Relaxed structures from a DFT study of a Ge vacancy near the interface of SiO2 on Ge(001)

They can include metastable forms and reference structures, such as a clean host or a free molecule. Learned potentials proposed many of the starting structures, and made any amorphous part.

A periodic cell (Ge95H4O71Si30, charge -3, net moment 1 μB), relaxed in r2SCAN:
200
Lattice="11.3532 0 0 0 11.3532 0 -0.0758 -0.4005 28.642" pbc="T T T"
O -0.002 5.693 0.357
O 5.648 11.22 0.366
Ge 9.815 10.11 0.673
Ge 6.943 6.87 0.795
Ge 10.278 4.381 0.89
Ge 6.693 1.121 1.066
Ge 1.997 1.845 1.111
Ge 3.642 3.69 1.059
Ge 4.514 10.051 1.06
Ge 1.139 6.789 1.166
Ge 8.435 5.471 2.163
Ge 11.173 8.577 2.177
Ge 0.054 2.743 2.31
Ge 5.663 8.34 2.32
Ge 8.44 11.287 2.301
Ge 5.459 2.733 2.381
Ge 2.857 11.296 2.38
Ge 2.712 5.465 2.451
Ge 9.818 7.022 3.605
Ge 9.903 1.337 3.688
Ge 7.028 4.119 3.675
Ge 4.198 6.945 3.728
Ge 1.336 9.847 3.666
Ge 7.096 9.779 3.742
Ge 4.222 1.27 3.899
Ge 1.323 4.113 3.904
Ge 8.456 2.726 5.118
Ge 5.642 5.545 5.139
Ge 11.227 5.622 5.138
Ge 2.753 8.401 5.1
Ge 11.303 11.253 5.131
Ge 8.482 8.366 5.16
Ge 5.668 11.183 5.206
Ge 2.775 2.692 5.269
Ge 1.335 1.28 6.627
Ge 7.077 1.291 6.582
Ge 4.228 4.139 6.599
Ge 9.838 4.175 6.558
Ge 1.343 6.999 6.563
Ge 7.036 6.969 6.574
Ge 4.176 9.787 6.573
Ge 9.899 9.81 6.563
Ge 5.634 2.699 8.008
Ge 11.269 2.753 7.982
Ge 2.779 5.568 7.977
Ge 8.439 5.561 8.014
Ge 5.608 8.373 7.987
Ge 11.309 8.415 8.016
Ge 2.769 11.211 8.015
Ge 8.478 11.22 7.995
Ge 4.205 1.278 9.428
Ge 9.887 1.307 9.397
Ge 1.373 4.136 9.411
Ge 7.042 4.13 9.435
Ge 4.192 6.975 9.417
Ge 9.871 6.979 9.432
Ge 7.015 9.812 9.405
Ge 1.355 9.819 9.465
Ge 2.73 2.648 10.849
Ge 8.457 2.682 10.831
Ge 5.599 5.54 10.839
Ge 11.32 5.562 10.842
Ge 8.444 8.42 10.844
Ge 2.858 8.455 10.849
Ge -0.001 -0.009 10.86
Ge 5.55 11.148 10.87
Ge 7 1.26 12.218
Ge 4.213 4.059 12.226
Ge 9.923 4.069 12.227
Ge 1.403 7.037 12.206
Ge 9.877 9.901 12.201
Ge 6.984 7.006 12.254
Ge 1.594 1.095 12.439
Ge 3.965 10.012 12.448
Ge 2.798 5.526 13.581
Ge 8.461 5.523 13.581
Ge 0.058 8.602 13.576
Ge 8.407 -0.116 13.694
Ge 0.013 2.626 13.695
Ge 5.546 2.556 13.695
Ge 5.505 8.442 13.7
Ge 3.822 0.989 14.777
Ge 9.966 7.032 14.758
Ge 7.073 4.027 14.955
Ge 1.668 9.984 15.008
Ge 9.904 1.225 15.148
Ge 1.361 4.186 15.073
Ge 4.119 6.951 15.113
Ge 6.946 9.818 15.151
Ge 3.133 2.913 16.228
Ge 0.397 6.187 16.166
Ge 8.707 8.478 16.229
Ge 5.492 5.276 16.311
Ge 2.193 7.913 16.316
Ge 8.812 3.028 16.372
Ge 5.402 -0.034 16.455
Ge 11.122 10.819 16.468
H 9.871 4.111 16.573
O 4.258 4.146 16.902
O 9.936 9.557 16.872
O 6.538 1.011 17.37
O 10.862 6.06 17.742
O 8.261 7.647 17.735
O 2.467 2.33 17.811
O 6.439 5.679 17.795
H 2.524 8.059 17.808
O 4.564 10.446 17.822
O 8.378 2.686 18.087
O 5.693 8.1 18.128
O 11.286 -0.019 18.206
Si 6.93 7.086 18.42
Si 7.033 1.947 18.575
O 1.285 4.522 18.74
Si 5.147 9.404 18.897
O 5.92 3.028 19.008
Si 2.233 3.269 19.079
Si 0.149 5.59 19.131
O 8.924 10.568 19.337
Si 10.531 10.73 19.488
O 3.565 3.912 19.719
O 6.369 10.008 19.754
O 7.273 1.114 19.947
O 0.811 6.86 19.904
O 11.042 9.247 19.903
O 7.265 7.029 20.041
O 4.043 8.898 19.967
Si 5.09 3.754 20.145
O 10.396 4.904 20.09
Si 7.607 10.915 20.185
O 1.579 2.415 20.304
O 5.582 5.234 20.501
O 10.816 0.359 20.759
Si 0.487 8.182 20.767
Si 6.884 5.902 21.138
O 9.535 2.636 21.202
Si 9.572 4.25 21.296
O 8.068 4.815 21.281
Si 3.392 8.399 21.336
O 1.848 8.874 21.324
O 3.367 6.772 21.47
O 5.161 2.982 21.581
Si 1.609 2.9 21.843
O 1.66 4.549 21.835
O 7.842 10.663 21.768
Si 10.43 1.451 21.864
O 11.052 7.679 22.109
O 0.36 2.166 22.543
Si 2.663 5.687 22.451
O 6.5 6.417 22.648
O 4.178 9.066 22.596
O 2.886 2.422 22.701
O 10.304 4.611 22.709
Si 4.251 3.266 22.884
Si 8.167 0.083 23.141
O 9.653 0.701 23.078
O 3.861 4.827 23.142
O 7.157 1.322 23.391
O 1.771 6.572 23.479
O 4.857 0.131 23.562
Si 0.368 7.396 23.559
Si 4.35 9.991 23.908
O 8.329 5.355 24.142
Si 5.782 1.275 24.228
O 5.054 2.71 24.155
Si 9.915 5.143 24.174
Si 7.067 6.334 24.17
O 0.625 8.829 24.252
O 7.958 10.385 24.352
O 10.693 6.531 24.452
O 7.556 7.813 24.572
O 2.912 10.167 24.612
O 5.494 9.375 24.891
Si 7.098 9.257 25.123
Si 1.634 9.487 25.314
O 10.221 4.119 25.393
O 6.131 5.738 25.378
O 6.088 1.005 25.802
O 8.302 2.429 26.062
O 0.807 10.572 26.195
O 2.207 8.308 26.262
Si 9.207 3.677 26.583
H 9.668 8.011 26.626
O 7.504 9.326 26.697
Si 6.877 2.052 26.759
O 6.013 3.442 26.819
Si 6.537 4.982 26.782
O 8.168 4.904 26.916
Si 8.649 8.54 27.562
Si 0.799 10.854 27.801
O 9.957 3.24 27.933
Si 2.446 8.354 27.858
O 1.66 0.839 28.072
O 5.933 5.741 28.084
O 7.203 1.472 28.211
O 3.947 8.826 28.196
H 3.912 3.64 28.261
O 2.087 6.913 28.449
O 10.72 -0.338 28.521
O 8.043 7.373 28.473
O 1.45 9.504 28.473

A periodic cell (Ge95H4O71Si30, charge -2), relaxed in r2SCAN:
200
Lattice="11.3532 0 0 0 11.3532 0 -0.0758 -0.4005 28.642" pbc="T T T"
O 5.611 11.298 0.332
O 11.305 5.775 0.353
Ge 9.786 10.164 0.674
Ge 6.922 6.904 0.77
Ge 10.254 4.446 0.885
Ge 6.678 1.172 1.045
Ge 3.6 3.761 1.003
Ge 4.477 10.124 1.013
Ge 1.959 1.909 1.06
Ge 1.103 6.857 1.16
Ge 8.401 5.524 2.151
Ge 11.141 8.645 2.168
Ge 2.821 0.015 2.341
Ge 8.397 -0.021 2.293
Ge 0.026 2.8 2.284
Ge 5.424 2.808 2.32
Ge 5.624 8.4 2.261
Ge 2.675 5.522 2.419
Ge 6.98 4.182 3.641
Ge 9.774 7.092 3.578
Ge 1.298 9.926 3.635
Ge 9.862 1.403 3.652
Ge 4.156 7.018 3.677
Ge 7.037 9.834 3.708
Ge 4.179 1.362 3.849
Ge 1.285 4.179 3.87
Ge 11.254 -0.029 5.096
Ge 8.412 2.792 5.075
Ge 5.596 5.622 5.091
Ge 11.182 5.688 5.093
Ge 8.426 8.433 5.125
Ge 2.714 8.477 5.053
Ge 2.729 2.772 5.238
Ge 5.621 11.269 5.151
Ge 7.036 1.364 6.537
Ge 9.785 4.25 6.507
Ge 6.979 7.044 6.535
Ge 1.292 7.075 6.501
Ge 4.119 9.889 6.511
Ge 9.834 9.886 6.52
Ge 1.272 1.363 6.584
Ge 4.186 4.227 6.555
Ge 11.191 2.819 7.942
Ge 2.734 5.666 7.922
Ge 5.557 8.493 7.913
Ge 11.239 8.476 7.947
Ge 8.423 -0.054 7.968
Ge 2.709 -0.05 7.964
Ge 5.601 2.786 7.951
Ge 8.39 5.635 7.963
Ge 1.313 4.217 9.315
Ge 4.143 7.118 9.333
Ge 4.166 1.369 9.357
Ge 9.799 1.395 9.397
Ge 7.002 4.21 9.386
Ge 9.807 7.056 9.38
Ge 1.263 9.908 9.368
Ge 6.952 9.895 9.376
Ge 2.713 2.778 10.746
Ge 5.577 5.698 10.714
Ge 5.475 -0.102 10.841
Ge 11.261 0.018 10.825
Ge 11.262 5.611 10.752
Ge 8.389 8.509 10.805
Ge 2.737 8.557 10.757
Ge 8.339 2.743 10.86
Ge 4.159 4.286 12.053
Ge 1.289 7.138 12.086
Ge 9.915 4.101 12.162
Ge 6.933 7.104 12.21
Ge 9.757 9.981 12.225
Ge 1.561 1.183 12.252
Ge 6.847 1.333 12.3
Ge 3.882 10.059 12.353
Ge 2.739 5.708 13.423
Ge 8.476 5.596 13.521
Ge 11.305 8.603 13.516
Ge 5.392 2.865 13.614
Ge 0.038 2.644 13.672
Ge 5.425 8.523 13.707
Ge 8.303 -0.037 13.77
Ge 7.112 4.108 14.845
Ge 9.969 7.024 14.787
Ge 1.531 4.194 14.887
Ge 1.568 9.908 14.956
Ge 9.927 1.27 15.146
Ge 4.08 6.971 15.09
Ge 6.775 9.909 15.212
Ge 3.601 2.881 15.466
Ge 0.45 6.089 16.145
Ge 8.614 8.497 16.197
Ge 5.546 5.268 16.255
Ge 2.15 7.896 16.314
Ge 8.746 3.035 16.357
Ge 11.085 10.774 16.454
Ge 2.658 0.928 16.649
H 9.738 4.161 16.645
Ge 5.035 -0.104 16.7
O 4.403 3.97 16.67
O 9.734 9.686 16.846
O 6.279 1.028 17.343
O 10.934 5.875 17.711
O 8.273 7.548 17.659
O 6.502 5.52 17.759
H 2.496 8.092 17.796
O 8.242 2.581 18.012
O 2.655 1.995 18.145
O 0.073 -0.129 18.183
O 5.706 7.879 18.163
O 4.585 10.262 18.155
Si 7.001 6.921 18.404
Si 6.895 1.873 18.559
O 1.161 4.177 18.783
Si 5.33 9.174 19.044
O 5.878 2.98 19.118
Si 0.17 5.403 19.129
Si 2.295 3.106 19.208
O 9.123 10.661 19.41
Si 10.725 10.678 19.528
O 3.547 4.04 19.617
O 6.72 9.72 19.625
O 0.885 6.694 19.836
O 7.184 0.959 19.868
O 11.158 9.145 19.856
O 7.422 6.828 19.995
O 10.354 4.86 20.105
Si 5.013 3.768 20.183
Si 7.724 10.83 20.157
O 4.427 8.669 20.265
O 5.593 5.212 20.543
O 1.821 2.342 20.568
Si 0.62 8.05 20.683
O 11.087 0.294 20.793
Si 6.949 5.791 21.148
O 9.653 2.519 21.194
O 1.992 8.772 21.167
Si 9.592 4.138 21.32
O 8.056 4.625 21.333
Si 3.495 8.28 21.483
O 4.945 2.99 21.612
O 3.41 6.67 21.649
O 7.854 10.593 21.751
Si 10.55 1.347 21.889
O 1.715 4.493 22.034
Si 1.682 2.845 22.085
O 11.212 7.594 22.054
O 6.573 6.39 22.627
O 0.388 2.103 22.679
O 10.313 4.547 22.725
Si 2.699 5.637 22.663
O 4.089 9.007 22.804
O 9.725 0.546 23.034
Si 4.262 3.257 23.049
Si 8.216 -0.005 23.12
O 2.884 2.411 23.07
O 7.243 1.262 23.369
O 3.902 4.809 23.377
O 4.906 0.117 23.605
O 1.803 6.562 23.645
Si 0.413 7.406 23.563
Si 4.334 10.018 24.033
Si 5.888 1.238 24.237
O 5.238 2.708 24.184
Si 9.936 5.152 24.167
O 8.349 5.339 24.159
Si 7.075 6.302 24.172
O 0.654 8.88 24.183
O 7.967 10.322 24.343
O 10.666 6.576 24.401
O 7.507 7.786 24.61
O 2.903 10.281 24.734
O 5.483 9.402 25.007
Si 7.09 9.239 25.159
Si 1.588 9.547 25.312
O 10.27 4.175 25.419
O 6.129 5.681 25.359
O 6.194 0.972 25.813
O 8.351 2.463 26.055
O 0.704 10.596 26.185
O 2.122 8.345 26.258
Si 9.237 3.72 26.584
H 9.709 8.016 26.654
O 7.532 9.328 26.72
Si 6.943 2.052 26.764
Si 6.546 4.97 26.778
O 6.049 3.421 26.861
O 8.178 4.928 26.923
Si 8.676 8.544 27.574
Si 2.397 8.418 27.844
Si 0.739 10.907 27.784
O 9.971 3.279 27.943
O 1.607 0.894 28.031
O 5.93 5.765 28.057
O 3.898 8.915 28.149
O 7.288 1.475 28.216
H 3.858 3.732 28.209
O 10.678 -0.269 28.54
O 2.075 6.982 28.466
O 8.075 7.382 28.496
O 1.401 9.565 28.466

A periodic cell (Ge95H4O71Si30, charge -2), relaxed in r2SCAN:
200
Lattice="11.3532 0 0 0 11.3532 0 -0.0758 -0.4005 28.642" pbc="T T T"
O 11.35 5.691 0.361
O 5.648 11.216 0.368
Ge 9.821 10.109 0.663
Ge 6.942 6.867 0.797
Ge 10.278 4.378 0.889
Ge 6.696 1.117 1.06
Ge 2.002 1.843 1.108
Ge 3.647 3.687 1.056
Ge 4.512 10.047 1.055
Ge 1.141 6.787 1.161
Ge 8.435 5.469 2.16
Ge 11.175 8.575 2.171
Ge 0.056 2.738 2.304
Ge 5.659 8.336 2.317
Ge 8.441 11.28 2.293
Ge 5.463 2.728 2.377
Ge 2.713 5.462 2.445
Ge 2.858 11.292 2.379
Ge 9.819 7.021 3.598
Ge 9.905 1.332 3.677
Ge 7.029 4.116 3.669
Ge 4.196 6.942 3.721
Ge 1.335 9.843 3.662
Ge 7.094 9.775 3.733
Ge 4.224 1.268 3.895
Ge 1.324 4.109 3.895
Ge 8.46 2.721 5.108
Ge 5.642 5.544 5.13
Ge 11.226 5.617 5.127
Ge 2.752 8.397 5.095
Ge 11.3 11.249 5.125
Ge 8.479 8.363 5.151
Ge 5.672 11.18 5.2
Ge 2.776 2.69 5.262
Ge 9.838 4.171 6.548
Ge 1.336 1.276 6.615
Ge 7.083 1.29 6.573
Ge 4.229 4.141 6.588
Ge 1.339 6.992 6.551
Ge 7.038 6.965 6.565
Ge 4.177 9.784 6.564
Ge 9.891 9.806 6.554
Ge 5.645 2.706 7.99
Ge 11.269 2.746 7.972
Ge 2.778 5.566 7.969
Ge 8.44 5.557 8.007
Ge 5.609 8.37 7.979
Ge 11.297 8.403 7.998
Ge 2.77 11.208 8.005
Ge 8.475 11.215 7.996
Ge 4.216 1.286 9.399
Ge 9.886 1.31 9.392
Ge 1.364 4.136 9.397
Ge 7.045 4.131 9.43
Ge 4.198 6.969 9.406
Ge 9.866 6.975 9.425
Ge 1.344 9.806 9.433
Ge 7.011 9.802 9.406
Ge -0.01 -0.039 10.844
Ge 2.761 2.668 10.823
Ge 8.456 2.678 10.833
Ge 5.6 5.541 10.84
Ge 11.319 5.556 10.837
Ge 2.827 8.434 10.826
Ge 8.444 8.418 10.849
Ge 5.549 11.169 10.863
Ge 7.002 1.263 12.225
Ge 4.221 4.064 12.232
Ge 9.932 4.059 12.218
Ge 1.392 7.026 12.207
Ge 9.876 9.891 12.211
Ge 6.969 7.02 12.252
Ge 1.602 1.105 12.357
Ge 3.935 10.008 12.381
Ge 2.798 5.527 13.583
Ge 8.455 5.516 13.6
Ge 0.057 8.589 13.586
Ge 8.409 -0.117 13.699
Ge 0.036 2.605 13.718
Ge 5.545 2.555 13.705
Ge 5.473 8.468 13.727
Ge 3.82 0.999 14.786
Ge 9.962 7.023 14.765
Ge 7.075 4.018 14.967
Ge 1.672 9.956 15.02
Ge 1.37 4.184 15.075
Ge 4.107 6.952 15.123
Ge 9.907 1.224 15.15
Ge 6.936 9.832 15.153
Ge 3.145 2.922 16.248
Ge 0.384 6.176 16.188
Ge 8.696 8.475 16.234
Ge 5.505 5.285 16.322
Ge 2.182 7.896 16.347
Ge 8.82 3.03 16.388
Ge 5.395 -0.023 16.472
Ge 11.124 10.82 16.479
H 9.882 4.111 16.582
O 9.919 9.572 16.847
O 4.258 4.169 16.904
O 6.522 1.043 17.36
O 8.262 7.663 17.746
O 2.473 2.336 17.818
O 6.457 5.688 17.793
O 10.844 6.04 17.75
H 2.524 8.048 17.833
O 4.563 10.448 17.825
O 8.388 2.672 18.091
O 5.69 8.1 18.126
O 11.298 -0.033 18.209
Si 6.932 7.096 18.433
Si 7.028 1.956 18.582
O 1.288 4.527 18.734
Si 5.148 9.403 18.904
O 5.931 3.053 19.008
Si 2.235 3.277 19.09
Si 0.145 5.583 19.143
O 8.927 10.593 19.329
Si 10.534 10.734 19.501
O 3.571 3.922 19.713
O 6.38 10.005 19.743
O 7.254 1.115 19.946
O 0.801 6.866 19.895
O 11.026 9.246 19.911
O 7.269 7.038 20.048
O 4.045 8.901 19.97
O 10.401 4.889 20.099
Si 5.094 3.768 20.151
Si 7.609 10.919 20.187
O 1.583 2.422 20.309
O 5.584 5.25 20.498
O 10.826 0.37 20.759
Si 0.481 8.183 20.77
Si 6.886 5.909 21.147
O 9.527 2.632 21.215
Si 9.569 4.247 21.309
O 8.069 4.82 21.281
Si 3.388 8.403 21.341
O 1.845 8.88 21.314
O 3.362 6.777 21.471
O 5.165 2.992 21.581
O 1.663 4.554 21.836
O 7.847 10.666 21.766
Si 10.432 1.453 21.874
Si 1.612 2.906 21.852
O 11.055 7.673 22.111
O 0.362 2.172 22.548
Si 2.665 5.691 22.458
O 4.171 9.073 22.598
O 2.891 2.427 22.703
O 10.303 4.611 22.717
O 6.499 6.419 22.655
Si 4.256 3.272 22.889
Si 8.171 0.081 23.145
O 9.659 0.692 23.082
O 3.865 4.832 23.145
O 7.162 1.32 23.392
O 1.773 6.575 23.487
O 4.857 0.135 23.562
Si 0.368 7.397 23.565
Si 4.348 9.997 23.912
O 8.329 5.355 24.149
Si 5.785 1.276 24.228
O 5.063 2.714 24.155
Si 9.915 5.146 24.183
Si 7.066 6.333 24.178
O 0.625 8.834 24.25
O 7.958 10.381 24.353
O 10.693 6.535 24.459
O 7.553 7.812 24.58
O 2.91 10.175 24.617
O 5.492 9.378 24.893
Si 7.095 9.257 25.125
Si 1.632 9.491 25.313
O 10.223 4.124 25.403
O 6.129 5.734 25.384
O 6.09 1.004 25.803
O 8.301 2.432 26.064
O 0.803 10.571 26.2
O 2.204 8.309 26.261
Si 9.205 3.679 26.587
H 9.658 7.988 26.625
O 7.502 9.324 26.701
Si 6.878 2.052 26.76
O 6.012 3.44 26.83
Si 6.535 4.98 26.787
O 8.167 4.905 26.927
Si 8.647 8.534 27.558
Si 0.805 10.853 27.803
O 9.953 3.235 27.938
Si 2.446 8.351 27.854
O 1.67 0.836 28.074
O 5.932 5.744 28.089
O 7.208 1.468 28.211
O 3.948 8.821 28.195
H 3.921 3.637 28.26
O 2.089 6.91 28.448
O 10.731 -0.332 28.538
O 8.045 7.388 28.501
O 1.454 9.501 28.477

A periodic cell (Ge95H4O71Si30, charge -1, net moment 1 μB), relaxed in r2SCAN:
200
Lattice="11.3532 0 0 0 11.3532 0 -0.0758 -0.4005 28.642" pbc="T T T"
O 0.022 5.7 0.368
O 5.672 11.22 0.385
Ge 9.829 10.12 0.659
Ge 6.959 6.883 0.797
Ge 10.299 4.39 0.89
Ge 6.721 1.127 1.059
Ge 2.028 1.857 1.115
Ge 3.672 3.703 1.062
Ge 4.532 10.055 1.066
Ge 1.164 6.801 1.163
Ge 8.466 5.494 2.164
Ge 11.197 8.59 2.17
Ge 0.082 2.755 2.311
Ge 5.685 8.348 2.329
Ge 8.465 11.294 2.299
Ge 5.492 2.745 2.375
Ge 2.739 5.479 2.449
Ge 2.887 11.31 2.391
Ge 9.851 7.038 3.607
Ge 9.932 1.345 3.68
Ge 7.059 4.133 3.668
Ge 4.223 6.955 3.73
Ge 7.124 9.791 3.74
Ge 1.361 9.857 3.663
Ge 4.261 1.288 3.903
Ge 1.352 4.128 3.901
Ge 8.492 2.739 5.111
Ge 5.674 5.558 5.135
Ge 11.259 5.638 5.139
Ge 2.783 8.415 5.1
Ge 11.334 11.267 5.128
Ge 8.515 8.383 5.161
Ge 5.71 11.197 5.21
Ge 2.81 2.714 5.267
Ge 1.373 1.294 6.616
Ge 7.125 1.306 6.586
Ge 4.264 4.161 6.6
Ge 9.87 4.187 6.552
Ge 1.375 7.016 6.563
Ge 7.072 6.979 6.566
Ge 4.213 9.802 6.566
Ge 9.936 9.824 6.562
Ge 5.679 2.719 8.001
Ge 11.31 2.765 7.973
Ge 2.82 5.599 7.984
Ge 8.475 5.574 8.011
Ge -0.011 8.429 8.021
Ge 5.646 8.387 7.98
Ge 2.809 11.229 8.008
Ge 8.535 11.237 8.01
Ge 4.251 1.291 9.412
Ge 9.949 1.331 9.416
Ge 7.079 4.148 9.428
Ge 1.398 4.163 9.393
Ge 4.243 7.003 9.429
Ge 9.905 6.991 9.427
Ge 7.071 9.805 9.393
Ge 1.402 9.84 9.458
Ge 2.811 2.716 10.818
Ge 8.496 2.703 10.829
Ge 0.005 5.581 10.841
Ge 5.643 5.558 10.846
Ge 5.629 11.181 10.849
Ge 0.055 -0.025 10.894
Ge 8.487 8.425 10.859
Ge 2.872 8.474 10.87
Ge 7.045 1.284 12.211
Ge 4.26 4.09 12.236
Ge 9.949 4.098 12.21
Ge 1.428 7.047 12.222
Ge 9.912 9.904 12.225
Ge 7.03 7.006 12.261
Ge 1.584 1.278 12.4
Ge 4.136 9.964 12.411
Ge 2.825 5.54 13.594
Ge 8.478 5.504 13.612
Ge 0.087 8.599 13.602
Ge 8.441 -0.098 13.693
Ge 5.522 2.511 13.681
Ge -0.009 2.67 13.736
Ge 5.561 8.402 13.764
Ge 3.69 0.867 14.652
Ge 9.978 7.029 14.78
Ge 7.077 3.97 14.939
Ge 1.342 4.232 15.059
Ge 6.993 9.83 15.142
Ge 1.667 9.946 15.096
Ge 9.925 1.219 15.164
Ge 4.125 6.928 15.163
Ge 3.045 2.862 16.207
Ge 0.39 6.202 16.231
Ge 5.507 5.209 16.301
Ge 8.708 8.466 16.269
Ge 5.316 -0.128 16.404
Ge 8.787 2.984 16.395
Ge 2.216 7.895 16.399
Ge 11.126 10.81 16.503
H 9.815 4.078 16.684
O 4.299 3.995 16.774
O 9.937 9.549 16.891
O 6.186 1.185 17.231
O 8.211 7.639 17.743
O 2.416 2.316 17.799
O 6.477 5.591 17.768
O 10.814 6.043 17.76
O 4.566 10.341 17.786
H 2.548 8.046 17.885
O 8.283 2.498 18.034
O 5.607 7.948 18.121
O -0.024 -0.034 18.213
Si 6.904 7.009 18.429
Si 6.851 1.924 18.508
O 1.158 4.443 18.762
Si 5.146 9.298 18.876
O 5.917 3.116 19.027
Si 2.202 3.262 19.085
Si 0.074 5.561 19.169
O 8.935 10.682 19.301
Si 10.541 10.742 19.499
O 3.536 4.017 19.566
O 6.462 9.826 19.635
O 7.011 0.993 19.814
O 0.754 6.838 19.909
O 10.984 9.233 19.895
O 7.269 6.955 20.034
O 4.048 8.896 19.98
Si 5.013 3.805 20.133
O 10.288 4.905 20.1
Si 7.566 10.873 20.119
O 1.691 2.384 20.352
O 5.51 5.266 20.544
O 10.867 0.369 20.749
Si 0.45 8.179 20.764
O 9.488 2.6 21.187
Si 6.844 5.88 21.173
Si 9.5 4.216 21.319
O 7.984 4.747 21.321
Si 3.363 8.411 21.344
O 1.82 8.885 21.275
O 4.988 2.979 21.531
O 3.331 6.788 21.481
O 7.792 10.678 21.704
O 1.66 4.549 21.82
Si 10.414 1.439 21.855
Si 1.606 2.9 21.885
O 11.031 7.699 22.116
O 0.32 2.19 22.529
Si 2.639 5.699 22.466
O 4.136 9.093 22.598
O 10.255 4.589 22.713
O 6.482 6.428 22.671
O 2.823 2.447 22.837
Si 4.204 3.283 22.915
O 9.639 0.65 23.039
Si 8.14 0.066 23.095
O 3.84 4.851 23.165
O 7.154 1.321 23.353
O 1.733 6.573 23.487
O 4.842 0.153 23.56
Si 0.338 7.408 23.57
Si 4.325 10.017 23.913
O 5.095 2.741 24.128
Si 5.789 1.289 24.208
Si 9.886 5.142 24.18
O 8.299 5.343 24.162
Si 7.041 6.328 24.199
O 0.609 8.834 24.271
O 7.923 10.36 24.294
O 10.651 6.54 24.442
O 7.526 7.804 24.61
O 2.887 10.198 24.615
O 5.468 9.388 24.89
Si 7.072 9.263 25.116
Si 1.622 9.502 25.323
O 10.218 4.135 25.406
O 6.109 5.729 25.409
O 6.102 1.015 25.781
O 8.309 2.44 26.065
O 0.796 10.578 26.218
O 2.218 8.329 26.269
Si 9.207 3.688 26.593
H 9.656 8.015 26.613
O 7.508 9.37 26.683
Si 6.885 2.051 26.753
O 6.013 3.433 26.846
Si 6.531 4.975 26.805
O 8.164 4.908 26.942
Si 8.641 8.562 27.539
Si 0.819 10.865 27.819
O 9.961 3.248 27.945
Si 2.464 8.368 27.86
O 1.687 0.848 28.086
O 5.936 5.729 28.119
O 7.223 1.454 28.199
O 3.968 8.83 28.209
H 3.942 3.653 28.266
O 2.109 6.924 28.453
O 8.026 7.418 28.476
O 1.476 9.516 28.493
O 10.752 -0.317 28.567
